{"compound": "free-standing single-layer hexagonal BN", "system": "one impact of a neutral 5 eV Cl atom, at normal incidence, aimed 0.1 Å from the highest B, flight line 0.10 Å from B and 1.38 Å from N, both in the top level, 0 K slab, depth below the top host atom, with heights above it negative", "method": "r2SCAN molecular dynamics", "remark": "one trajectory, not a mean", "depth z of the projectile 1.3 fs into the simulation [Å]": -3.53, "depth z of the projectile 13.1 fs into the simulation [Å]": -2.90, "depth z of the projectile 24.9 fs into the simulation [Å]": -2.28, "depth z of the projectile 39.2 fs into the simulation [Å]": -1.65, "depth z of the projectile 41.2 fs into the simulation [Å]": -1.60, "depth z of the projectile 81.5 fs into the simulation [Å]": -1.91}
{"compound": "missing oxygen atom near the interface of o-HfO2(100) on a-SiO2", "system": "1.8 Å into the orthorhombic HfO2 from interface 1, at a site bonded to 3 Hf, Fermi level at the VBM of orthorhombic HfO2, against O2 molecules", "method": "HSE06", "remark": "one site in one model; the defect moves or rebonds away from this site; not checked against measurements", "defect formation energy E_f for q = +2 [eV]": -3.45}
{"compound": "Ti(CH3)Cl3 coadsorbed with a pre-existing N(CH3)2 adlayer (3.7 per nm²) on Si-terminated C54-TiSi2(111)", "system": "1.36 nm² surface supercell", "method": "optB88-vdW//rev-vdW-DF2", "remark": "a rough estimate, and no saddle", "ΔE_pen of the molecule through the layer, relative to the free gas-phase molecule [eV]": 0.03}
{"compound": "cubic Sc2O3", "system": "scandium-site vacancy next to substitutional nitrogen on the oxygen site, charge +1, C1 symmetry, local vibrational mode: the highest of 2", "method": "r2SCAN", "remark": "its lab check passed, but had no case like this", "Δω_harm (¹⁴N → ¹⁵N at the defect N) [cm⁻¹]": -19.5}
{"compound": "amorphous In-Ga-O with In:Ga = 1:5", "system": "O atom (bonded to 3 Ga; 2.51 Å from the defect) at an O vacancy holding two H (charge 0; as two H on metals; the missing O was bonded to 1 In and 2 Ga; nearest metals Ga at 1.6 Å, Ga at 2.1 Å, In at 2.4 Å, Ga at 3.2 Å and Ga at 3.6 Å)", "method": "r2SCAN", "remark": "not checked against measurements; a learned potential made the glass; with the core hole its sign may differ", "O 1s binding energy shift in the initial-state approximation, relative to the O mean in the pristine film [eV]": -0.52, "defect-induced initial-state shift in the O 1s binding energy of the same atom [eV]": -0.07}
{"compound": "GaAs", "system": "substitutional silicon on the arsenic site next to gallium on the arsenic site, charge 0, spin 1/2, about C1 symmetry, nucleus: Ga with 3 Ga at 2.39 to 2.52 Å, part of the defect and with the most spin", "method": "HSE06", "remark": "sensitive to the k-mesh; rough, as it's sensitive to the k-mesh; the isotropic part lacks core polarization", "⁶⁹Ga isotropic hyperfine coupling [MHz]": -108, "⁶⁹Ga anisotropic hyperfine parameter b (A∥ = a + 2b) [MHz]": 80.0}
{"compound": "monoclinic ZrO2", "space_group": "P2_1/c, monoclinic", "system": "substitutional silver on the zirconium site, charge +2, spin 1/2, about C1 symmetry, nucleus: O with 1 Ag at 2.10 Å and 3 Zr at 2.24 to 2.57 Å, 2.57 Å from the atom with the most spin", "method": "HSE06", "remark": "a lower, rearranged state exists", "isotropic part of the ¹⁷O hyperfine tensor [MHz]": -14.2, "¹⁷O anisotropic hfi parameter (A∥ − a)/2 [MHz]": -10.5, "quadrupolar coupling constant χ of oxygen-17 [MHz]": -7.92, "EFG asymmetry parameter η": 0.21, "net unpaired spin inside the atomic Voronoi polyhedron [electrons]": 0.077, "PAW-sphere s spin population of the atom [electrons]": 0.002}
{"compound": "reaction Ir(EtCp)(CO)2* → Ir(CO)2* + (EtCp)* on Ir(111)", "method": "RPBE//rev-vdW-DF2", "remark": "an adsorbate's ring lies on the surface, and has nearly left its metal", "energy barrier for the surface reaction from the adsorbed initial state [eV]": 0.29}
{"compound": "amorphous multicomponent oxide with In, Ga and Zn cations in a mole ratio of 1:4:1", "system": "10 non-hydroxyl O atoms (those within 4 Å of the defect) at interstitial H (charge -1; as a hydroxyl; nearest metals Ga at 2.5 Å, Ga at 2.7 Å, In at 2.7 Å, In at 2.7 Å and Zn at 2.8 Å)", "method": "r2SCAN", "remark": "not checked against measurements; a learned potential made the glass; metals trap two of the electrons, and in HSE06 such forms are almost never as stable as charge +1; includes a lasting rearrangement of the glass; without the cell's charged background, about 0.2 eV higher per unit of positive charge", "average O 1s XPS binding-energy shift (initial-state approximation, referenced to the same atoms without the defect) [eV]": -0.15}
{"compound": "hydroxylated MgO(111) surface (13.1 bridging OH/nm²)", "system": "gain peak (mostly the O-H stretch of hydrogen-bonded OH bonded to three Mg; the higher in wavenumber of 2 such) in the infrared difference spectrum (after less before, reacting groups only, field normal to the surface, 20 cm-1 line width) of the step O-H* + Hf(NMe2)4 → O-Hf(NMe2)3* + HNMe2, 0.9 nm² supercell", "method": "r2SCAN+rVV10", "remark": "not checked against measurements; the product may have lower forms", "IR intensity gain per cell, expressed as a single line of equal peak height [km/mol]": 94}
{"compound": "Si(100)-(2×1), with one NH2 and one H on each dimer, and every NH2 on the same side of the row", "system": "Cl atom (bonded to Ta; one of 5 alike) of intact adsorbed TaCl5, coverage 0.85 per nm²", "method": "PBEsol ΔSCF on r2SCAN+rVV10 geometries", "remark": "its lab check passed, but had no case like this; less sure, as electrons probably drifted into a level that the hole pulls down", "Cl 2p3/2 core-level binding energy (CLBE, from the surface's pre-adsorption vacuum level, aligned to one measured peak) [eV]": 203.37}
{"compound": "c-In2O3", "system": "substitutional rhodium on the indium site, charge +1, spin 1/2, on the In site with 6 O at a mean 2.18 Å, about Ci symmetry, nucleus: O with 1 Rh at 2.00 Å and 3 In at 2.21 to 2.28 Å, 2.0 Å from the atom with the most spin, mean of 2 alike", "method": "HSE06", "oxygen-17 hyperfine interaction tensor eigenvalue closest to zero [MHz]": 3.61, "principal component of A(¹⁷O) with the second-largest magnitude [MHz]": 6.37, "¹⁷O A-tensor eigenvalue of largest magnitude [MHz]": -16.0, "A_iso^core(¹⁷O) [MHz]": 3.88}